Computed values

* orthorhombic GaSF [#58], Sb on the S site (Sb_{S}), 1 in 8: evGW0@r²SCAN computed widest gap near the Fermi level 2.037 eV, computed gap between filled and empty levels 2.037 eV